Simulation summary

Within DFT-PBEsol, a (001) slab of monoclinic Pt4Rh3Cr2 (space group #12) (22.9 Å thick layer) (remark: not the ground state) is found to have a net magnetization of 0.30 Bohr magnetons per atom.

tetragonal Co8Ta (space group #139) was studied in DFT-r2SCAN, where its net magnetization equals 1.32 Bohr magnetons per atom.

Within DFT (LDA), cubic Mn2TaGe (space group #225) is found to have a net magnetization of 0.24 Bohr magnetons per atom.

The (010) surface of CoCu3 (space group C2/m) (6.1 Å film) was studied in DFT-HSE06, where its net magnetization equals 0.49 Bohr magnetons per atom.

Within HSEsol, tetragonal CoCu2Sr2O2Se2 (space group #139) is found to have a net magnetization of 0.33 Bohr magnetons per atom.

orthorhombic CoSi (space group #62) was studied in DFT (LDA), where its net magnetization equals 0.00 Bohr magnetons per atom.

A (010) slab of orthorhombic CoCrP (space group #62) (7.0 Å thick layer) was studied in DFT-PBEsol, where its net magnetization equals 0.59 Bohr magnetons per atom.

Within DFT-PBEsol, a (11-20) slab of rhombohedral TlVF2 (space group #166) (4.9 Å thick layer) is found to have a net magnetization of 0.72 Bohr magnetons per atom.

A (10-11) slab of rhombohedral CuCo4 (space group #166) (6.4 Å thick layer) was studied in DFT-PBEsol, where its net magnetization equals 1.38 Bohr magnetons per atom.

Within DFT-r2SCAN, a (11-20) slab of rhombohedral CuNiCo2 (space group #160) (6.2 Å thick layer) is found to have a net magnetization of 1.11 Bohr magnetons per atom.

Within HISS, the (11-20) surface of CoAl5 (space group P-3m1) (8.4 Å film) is found to have a net magnetization of 0.24 Bohr magnetons per atom.

Within DFT-PBEsol, a (100) slab of monoclinic Zn3Ni7 (space group #12) (12.4 Å thick layer) is found to have a net magnetization of 0.20 Bohr magnetons per atom.

Within N12, rhombohedral Co3Fe6Y2Lu (space group #166) is found to have a net magnetization of 1.34 Bohr magnetons per atom.

A (100) slab of tetragonal NiRb2Cl5 (space group #107) (17.6 Å thick layer) was studied in DFT-HSE06, where its net magnetization equals 0.12 Bohr magnetons per atom.

tetragonal Au2Ho (space group #139) was studied in TM, where its net magnetization equals 1.27 Bohr magnetons per atom.

A (100) slab of monoclinic FeCr4 (space group #12) (11.5 Å thick layer) was studied in DFT-r2SCAN (remark: doubtful), where its net magnetization equals 0.76 Bohr magnetons per atom.

Within DFT-r2SCAN, rhombohedral CuBaF6 (space group #166) is found to have a net magnetization of 0.12 Bohr magnetons per atom.

Within vdW-DF2, orthorhombic CoFeSi (space group #62) is found to have a net magnetization of 0.20 Bohr magnetons per atom.

Within HSE12s, orthorhombic MnGe2 (space group #69) is found to have a net magnetization of 1.05 Bohr magnetons per atom.

tetragonal Au4MnHf (space group #123) was studied in MS-B86bl, where its net magnetization equals 0.69 Bohr magnetons per atom.

Within HSE06+D3(BJ), an atomically thin sheet of monoclinic SbVS4 (space group #12) (thickness of 2 layers) is found to have a net magnetization of 0.33 Bohr magnetons per atom.

The (100) surface of IrRhCo2 (space group I-4m2) (7.2 Å film) was studied in DFT-r2SCAN, where its net magnetization equals 1.38 Bohr magnetons per atom.

Within vdW-DF2, a (100) slab of tetragonal Pt8Co (space group #139) (16.5 Å thick layer) is found to have a net magnetization of 0.40 Bohr magnetons per atom.

Within SCAN+rVV10, cubic GaCo3 (space group #221) is found to have a net magnetization of 1.09 Bohr magnetons per atom.

Within DFT-r2SCAN, orthorhombic PtWCr2 (space group #40) is found to have a net magnetization of 0.54 Bohr magnetons per atom.

Within DFT-r2SCAN, an atomically thin sheet of rhombohedral NiCo3O8 (space group #166) (thickness of 2 layers) is found to have a net magnetization of 0.25 Bohr magnetons per atom.

A (110) slab of L21 AlRh2Mn (8.4 Å thick layer) was studied in MVS, where its net magnetization equals 1.22 Bohr magnetons per atom.

Within r2SCAN+D3(BJ)-ATM, a sheet of PtV2Te6 (space group C2/m) (2 layers) is found to have a net magnetization of 0.35 Bohr magnetons per atom.

Within DFT-r2SCAN, the (100) surface of Rb2CrCl4 (space group I4/mmm) (7.4 Å film) is found to have a net magnetization of 0.57 Bohr magnetons per atom.

Within DFT-r2SCAN, monoclinic PtCoIr2Sr4 (space group #6) is found to have a net magnetization of 0.25 Bohr magnetons per atom.

A (100) slab of orthorhombic SnRuLi2O6 (space group #34) (4.9 Å thick layer) was studied in DFT-PBEsol, where its net magnetization equals 0.00 Bohr magnetons per atom.

Within DFT-r2SCAN, the (110) surface of YHf4Co5 (space group P4/mmm) (8.9 Å film) is found to have a net magnetization of 0.27 Bohr magnetons per atom.